[DFT-r2SCAN] tetragonal lanthanum rhodium phosphide (LaRh2P2) in P4/nmm, (001) surface, top layer P, then 2 Rh: work function φ = 4.8 eV